First-principles data

## ordered Sn₀.₅Ge₀.₅Te₀.₅S₁.₅ [P1]
PET-MAD-S 1.6+D3(BJ) (machine-learned potential) results
modulus of rigidity (Hill average): 12.85 GPa
Young's modulus (Voigt–Reuss–Hill average): 32.23 GPa
maximum zone-centre phonon frequency ω_max of the modelled cell: 375.2 cm^-1
alloy formation enthalpy from the I4̄ parent compounds SnGeS₄ and SnGeTe₄: 8.872 meV/atom
Poisson's ratio (Voigt–Reuss–Hill average): 0.254
vL (polycrystal): 3.075 km s⁻¹

## intermetallic NbTa₇Mo [Imm2]
SevenNet-l3i5 (machine-learned potential) results
modulus of rigidity (Hill average): 27.82 GPa
Young's modulus (Voigt–Reuss–Hill average): 79.82 GPa
maximum zone-centre phonon frequency ω_max of the modelled cell: 183.8 cm^-1
alloy formation enthalpy from the I4/mmm parent compounds NbMo₈ and NbTa₈: -30.80 meV/atom
Poisson's ratio (Voigt–Reuss–Hill average): 0.434
vL (polycrystal): 4.013 km s⁻¹

## rubidium sodium rhenium oxide (RbNa₂ReO₄) [I4̄]
MACE-MPA-0 (machine-learned potential) results
modulus of rigidity (Hill average): 15.93 GPa
Young's modulus (Voigt–Reuss–Hill average): 41.75 GPa
stiffness matrix element C11: 85.77 GPa
stiffness matrix element C12: 15.09 GPa
stiffness matrix element C13: 26.90 GPa
stiffness matrix element C33: 38.73 GPa

## ordered Al₀.₇₅Ga₀.₂₅As [P4̄3m]
LDA results
modulus of rigidity (Hill average): 43.51 GPa
Young's modulus (Voigt–Reuss–Hill average): 109.2 GPa
stiffness matrix element C11: 114.1 GPa
stiffness matrix element C12: 54.32 GPa
stiffness matrix element C44: 55.98 GPa
Poisson's ratio (Voigt–Reuss–Hill average): 0.255

## LaRhGa4Ge2 [P4/mmm]
HSE results
modulus of rigidity (Hill average): 28.95 GPa
Young's modulus (Voigt–Reuss–Hill average): 78.71 GPa
stiffness matrix element C11: 130.5 GPa
stiffness matrix element C12: 80.09 GPa
stiffness matrix element C13: 69.33 GPa
stiffness matrix element C33: 141.5 GPa

## LaTaN₂O [Pbcm]
GGA-PBEsol results
modulus of rigidity (Hill average): 99.89 GPa
Young's modulus (Voigt–Reuss–Hill average): 259.7 GPa
Poisson's ratio (Voigt–Reuss–Hill average): 0.300
vL (polycrystal): 6.125 km s⁻¹
transverse elastic wave velocity in the polycrystal: 3.273 km s⁻¹

## MgCo₂AsP [Fmm2]
MACE-MPA-0 (machine-learned potential) results
modulus of rigidity (Hill average): 25.43 GPa
Young's modulus (Voigt–Reuss–Hill average): 71.31 GPa
alloy formation enthalpy from the I4/mmm parent compounds MgCo₂P₂ and MgCo₂As₂: 10.82 meV/atom
Poisson's ratio (Voigt–Reuss–Hill average): 0.402
vL (polycrystal): 5.125 km s⁻¹
transverse elastic wave velocity in the polycrystal: 2.073 km s⁻¹

## GaB₄As₅ [Imm2]
GGA-PBEsol results
modulus of rigidity (Hill average): 97.55 GPa
Young's modulus (Voigt–Reuss–Hill average): 230.8 GPa
Poisson's ratio (Voigt–Reuss–Hill average): 0.183
Vickers hardness (empirical model): 14.73 GPa
vL (polycrystal): 6.869 km s⁻¹

## ordered Mg₀.₅Cd₀.₂₅Zn₀.₂₅O [Cmmm]
GGA-PBEsol results
modulus of rigidity (Hill average): 78.97 GPa
Young's modulus (Voigt–Reuss–Hill average): 203.7 GPa
maximum zone-centre phonon frequency ω_max of the modelled cell: 550.1 cm^-1
alloy formation enthalpy from the Cmmm parent compounds Cd₃ZnO₄ and Mg₃ZnO₄: 56.45 meV/atom
Poisson's ratio (Voigt–Reuss–Hill average): 0.290
vL (polycrystal): 6.823 km s⁻¹

## intermetallic Co₁₀Ni₃Pt₃ [Imm2]
EAM (force field) results
modulus of rigidity (Hill average): 57.73 GPa
Young's modulus (Voigt–Reuss–Hill average): 156.9 GPa
maximum zone-centre phonon frequency ω_max of the modelled cell: 294.9 cm^-1
alloy formation enthalpy from the Cmmm parent compounds Co₅Pt₃ and Co₅Ni₃: -13.89 meV/atom
Poisson's ratio (Voigt–Reuss–Hill average): 0.359
vL (polycrystal): 4.654 km s⁻¹

## intermetallic TiV₃Mo₄Pd₄ [I4mm]
SevenNet-0 (machine-learned potential) results
modulus of rigidity (Hill average): 42.89 GPa
Young's modulus (Voigt–Reuss–Hill average): 118.7 GPa
maximum zone-centre phonon frequency ω_max of the modelled cell: 236.1 cm^-1
alloy formation enthalpy from the P4/nmm parent compounds VMoPd and TiMoPd: -1.512 meV/atom
Poisson's ratio (Voigt–Reuss–Hill average): 0.384
vL (polycrystal): 4.931 km s⁻¹

## intermetallic RhCo₂NiAg₂ [P1]
PET-OMat-S (machine-learned potential) results
modulus of rigidity (Hill average): 49.87 GPa
Young's modulus (Voigt–Reuss–Hill average): 133.7 GPa
maximum zone-centre phonon frequency ω_max of the modelled cell: 268.6 cm^-1
alloy formation enthalpy from the Cm parent compounds RhCo₃Ag₂ and RhNi₃Ag₂: 2.738 meV/atom
Poisson's ratio (Voigt–Reuss–Hill average): 0.340
vL (polycrystal): 4.562 km s⁻¹

## intermetallic MnFe₂Ni₃ [P4/nmm]
MEAM (force field) results
modulus of rigidity (Hill average): 67.77 GPa
Young's modulus (Voigt–Reuss–Hill average): 180.1 GPa
stiffness matrix element C11: 223.8 GPa
stiffness matrix element C12: 162.4 GPa
stiffness matrix element C13: 129.9 GPa
stiffness matrix element C33: 283.8 GPa

## zinc tin tungsten oxide (ZnSnWO₆) [P3̄1c]
GGA-PBEsol results
modulus of rigidity (Hill average): 81.59 GPa
Young's modulus (Voigt–Reuss–Hill average): 214.2 GPa
stiffness matrix element C11: 305.0 GPa
stiffness matrix element C12: 155.3 GPa
stiffness matrix element C13: 137.9 GPa
stiffness matrix element C33: 254.4 GPa

## ScIn₃Si₄O₁₄ [R3̄m]
SevenNet-0 (machine-learned potential) results
modulus of rigidity (Hill average): 95.27 GPa
Young's modulus (Voigt–Reuss–Hill average): 251.6 GPa
maximum zone-centre phonon frequency ω_max of the modelled cell: 829.3 cm^-1
Poisson's ratio (Voigt–Reuss–Hill average): 0.320
vL (polycrystal): 8.027 km s⁻¹
transverse elastic wave velocity in the polycrystal: 4.127 km s⁻¹

## rubidium thallium iron oxide (Rb₂TlFeO₄) [I4̄]
MACE-MPA-0+D3(BJ) (machine-learned potential) results
remark: not the ground state
modulus of rigidity (Hill average): 12.30 GPa
Young's modulus (Voigt–Reuss–Hill average): 33.63 GPa
stiffness matrix element C11: 91.60 GPa
stiffness matrix element C12: 33.14 GPa
stiffness matrix element C13: 35.61 GPa
stiffness matrix element C33: 36.51 GPa

## gadolinium bismuth oxide (GdBiO₃) [Cm]
MACE-MPA-0 (machine-learned potential) results
modulus of rigidity (Hill average): 27.08 GPa
Young's modulus (Voigt–Reuss–Hill average): 70.85 GPa
Poisson's ratio (Voigt–Reuss–Hill average): 0.308

## ordered CdSiP₁.₅As₀.₅ [C2]
PET-MAD-S 1.6 (machine-learned potential) results
modulus of rigidity (Hill average): 37.96 GPa
Young's modulus (Voigt–Reuss–Hill average): 97.21 GPa
Poisson's ratio (Voigt–Reuss–Hill average): 0.281

## Ta5Mo [Cmmm]
SevenNet-0 (machine-learned potential) results
modulus of rigidity (Hill average): 22.12 GPa
Young's modulus (Voigt–Reuss–Hill average): 64.13 GPa
Poisson's ratio (Voigt–Reuss–Hill average): 0.450
vL (polycrystal): 3.937 km s⁻¹
transverse elastic wave velocity in the polycrystal: 1.192 km s⁻¹
ΘD (elastic): 154.9 K

## HgZn₂SeTe₂ [Cm]
PET-MAD-S 1.6+D3(BJ) (machine-learned potential) results
modulus of rigidity (Hill average): 21.15 GPa
Young's modulus (Voigt–Reuss–Hill average): 55.56 GPa
Poisson's ratio (Voigt–Reuss–Hill average): 0.314

## Ag3Cu2Al3 [P3m1]
EAM (force field) results
modulus of rigidity (Hill average): 30.78 GPa
Young's modulus (Voigt–Reuss–Hill average): 84.05 GPa
stiffness matrix element C11: 160.1 GPa
stiffness matrix element C12: 94.95 GPa
stiffness matrix element C13: 72.36 GPa
stiffness matrix element C33: 142.3 GPa

## barium strontium calcium oxide (Ba₃Sr₂CaO₆) [P6̄2m]
rigid-ion Morse (force field) results
modulus of rigidity (Hill average): 31.81 GPa
Young's modulus (Voigt–Reuss–Hill average): 82.38 GPa
maximum zone-centre phonon frequency ω_max of the modelled cell: 516.0 cm^-1
alloy formation enthalpy from the P6̄m2 parent compounds BaSrO₂ and BaCaO₂: 6.819 meV/atom
Poisson's ratio (Voigt–Reuss–Hill average): 0.295
vL (polycrystal): 4.463 km s⁻¹

## Rb3K2CuP2 [R-3m]
GGA-PBEsol results
modulus of rigidity (Hill average): 9.51 GPa
Young's modulus (Voigt–Reuss–Hill average): 24.65 GPa
stiffness matrix element C11: 37.84 GPa
stiffness matrix element C12: 14.86 GPa
stiffness matrix element C13: 5.55 GPa
stiffness matrix element C33: 53.48 GPa

## In₄PAsBiSb [Pm]
r²SCAN results
modulus of rigidity (Hill average): 23.31 GPa
Young's modulus (Voigt–Reuss–Hill average): 60.31 GPa
alloy formation enthalpy from the Amm2 parent compounds In₄PAsSb₂ and In₄PAsBi₂: 1.802 meV/atom
Poisson's ratio (Voigt–Reuss–Hill average): 0.294
vL (polycrystal): 3.691 km s⁻¹
transverse elastic wave velocity in the polycrystal: 1.994 km s⁻¹